Calculated properties

chalcopyrite CuBS2, substitutional As on the Cu site (As(Cu)), sublattice concentration 1/10 by r2SCAN → energy of substitution 4.12 eV
Pd5Te (100) surface (space group Cmmm), 8.1 Å thick by TM → workfunction 4.83 eV
SrMgAg2Ga2 (space group P-3m1), (11-20) surface, 9.0 Å film by PBEsol → E_surf 0.92 J/m²
Ta2Pt2Se5Te3 (space group P3m1), substitutional Br on the Se site (Br(Se)) (site 5 of 5), sublattice concentration 1/20 by HSE06+D3(BJ) → energy of substitution 0.42 eV
La2TiIr4P3 (space group P-4m2), neutral antisite La on the Ir sublattice (La(Ir)) (site 3 of 3), supercell size: 30 atoms, reference: pure elements by PBEsol → formation energy 4.87 eV
TlAsTe2 (space group R3m), (11-20) surface, 8.3 Å film by optB88-vdW (remark: doubtful: it includes the strain energy of another functional's geometry) → E_surf 0.35 J/m²
InGaTe3 (001) surface (space group P21/c), 16.6 Å thick by HSE06 → mean NN distance 2.635 Å, slab thickness between the outermost nuclei 15.77 Å, shortest interatomic distance 2.502 Å
ZrNb2Fe9 (space group R-3m), neutral Nb vacancy (V(Nb)), 36 atoms per supercell by PBEsol → average outward displacement of the defect's nearest neighbors -0.036 Å, maximum host-atom displacement 0.174 Å